Compound	Case	Theory	Remark	ΔE_seg (bulk Mo substitutional reference, negative = exothermic segregation) [eV]
Mn at the Σ17 (530)[001] symmetric tilt grain boundary in bcc Mo	substituting for Mo 3.6 Å from the boundary plane, one solute atom per 0.87 nm²	r2SCAN	this method missed its lab check	0.10